Crystal, Case, Method, Remark, "Log10 of the rate constant of crossing the barrier in s⁻¹ (from the adsorbed state, 800 °C)", "Log10 of the rate constant of crossing the barrier in s⁻¹ (from the adsorbed state, 1000 °C)"
biaxially strained (+1.5%) clean Si(001)-(2×1), "reaction Ge2H6(g) → GeH3* + GeH3* (dissociative adsorption; the two halves go to facing atoms of two dimer rows) at whichever two nearby dimer atoms give the lowest path (bare Si and bare Si), 2.44 nm² cell", transition-state theory on rev-vdW-DF2//r2SCAN+rVV10, r2SCAN+rVV10 missed its lab check on barriers; a barrierless path may exist; a spin crossing wasn't calculated; the path was followed in a higher electronic state, 10.6, 10.9